With DFT (r2SCAN), we obtain for copper zinc indium selenide (Cu2ZnIn2Se5) in Cm, No. 8 a bulk modulus K of 62 GPa.
With vdW-DF-C09, we obtain for Br2ClCs4H in P2/m, No. 10 a bulk modulus K of 13 GPa.
With PET-OMAD-S (machine-learned potential), we obtain for chalcopyrite zinc germanium diarsenide (at 0.5 GPa) a bulk modulus K of 68 GPa.
Calculations on the Zr-Ru-Mn-Al compound ZrRuMnAl in F-43m, No. 216 with MACE-MPA-0 (machine-learned potential) yield a bulk modulus K of 145 GPa.
Calculations on Na2HfF6 in Immm with SevenNet-l3i5 (machine-learned potential) yield a bulk modulus K of 49 GPa.
Calculations on C34H24S2 in C2/c, No. 15 with rVV10 yield a bulk modulus K of 15 GPa.
With PET-OMat-S (machine-learned potential), we obtain for the Ru-Ir-Ni-Al compound RuIrNi3Al5 in P4mm, No. 99 a bulk modulus K of 178 GPa.
With PET-OMat-S (machine-learned potential), we obtain for Ca2MnN3 in P-1 a bulk modulus K of 98 GPa.
With PET-OMAD-S (machine-learned potential), we obtain for tantalum zinc carbide (Ta2ZnC) in R-3m, No. 166 a bulk modulus K of 182 GPa.
With PET-OMat-S (machine-learned potential), we obtain for molybdenum vanadium nitride (MoV2N) in P4/nmm, No. 129 a bulk modulus K of 239 GPa.
With rVV10, we obtain for C10H2I2O2S2 in C2/c a bulk modulus K of 14 GPa.
With SevenNet-l3i5 (machine-learned potential), we obtain for Sr2CoO3H in Immm a bulk modulus K of 93 GPa.
Calculations on tantalum metal in Cccm, No. 66 with DFT (PBEsol) yield a bulk modulus K of 204 GPa. Experimentally, Ta (bcc, Im-3m) has a bulk modulus of 196.3 GPa (polycrystal, 298 K).
With PBEsol+SOC, we obtain for TaRu3 in Pm-3m a bulk modulus K of 305 GPa.
With DFT (PBEsol), we obtain for the Mn-Cu-Co-Al compound MnCuCoAl in F-43m, No. 216 a bulk modulus K of 164 GPa.
With vdW-DF2, we obtain for COSe in R3m, No. 160 (fixed COS cell) a bulk modulus K of 16 GPa.
With PET-OMat-S (machine-learned potential), we obtain for Nb4MnRu in Pmmn a bulk modulus K of 202 GPa.
Calculations on Zr3Au3Zn3Al2Ga in P-1 with PET-OMat-S (machine-learned potential) yield a bulk modulus K of 109 GPa.
Calculations on the Rh-Ni-Al compound Rh5NiAl6 in Cmmm, No. 65 with DFT (r2SCAN) yield a bulk modulus K of 207 GPa.
Calculations on CdPSSc in R3m, No. 160 (fixed CdInPS cell) with PET-OMAD-S (machine-learned potential) yield a bulk modulus K of 63 GPa.
With DFT (r2SCAN), we obtain for vanadium nickel germanide (VNi6Ge6) in P6/mmm, No. 191 (fixed HfNi6Ge6 cell) a bulk modulus K of 143 GPa.
With DFT (PBEsol), we obtain for TiNb3B4 in Pmm2 a bulk modulus K of 263 GPa.
With MACE-MPA-0 (machine-learned potential), we obtain for cesium tantalum oxide (Cs3TaO4) in I-42m, No. 121 a bulk modulus K of 25 GPa.
With MACE-MPA-0 (machine-learned potential), we obtain for the Ta-Pt-Al compound TaPt2Al5 in I4/mmm, No. 139 a bulk modulus K of 146 GPa.
With hybrid DFT (HSE06), we obtain for AsP2SeY4 in P2/m, No. 10 a bulk modulus K of 87 GPa.
Calculations on cobalt nickel silicide (CoNi4Si10) in C2/m, No. 12 with PET-OMat-S (machine-learned potential) yield a bulk modulus K of 144 GPa.
Calculations on In3AlP3As in Pmm2 (on the lattice of Ga3AlP3As) with DFT (r2SCAN) yield a bulk modulus K of 143 GPa.
Calculations on HfHgGa2 in P4/mmm with MACE-MPA-0 (machine-learned potential) yield a bulk modulus K of 99 GPa.
With DFT (r2SCAN), we obtain for the Pd-Ag-Sn compound Pd2AgSn in P4/mmm, No. 123 (fixed Pd2CuSn cell) a bulk modulus K of 222 GPa.
With hybrid DFT (HSE06), we obtain for manganese aluminum silicide (Mn2Al2Si) in P-3m1, No. 164 (remark: doubtful) a bulk modulus K of 71 GPa.
With MACE-MPA-0 (machine-learned potential), we obtain for the Cr-Ni-Ag-Au compound Cr2Ni2AgAu3 in Fmmm, No. 69 (fixed Cr2Pd2AgAu3 cell) a bulk modulus K of 86 GPa.
Calculations on RuPt3 in Pm-3m with PET-OMat-S (machine-learned potential) yield a bulk modulus K of 232 GPa.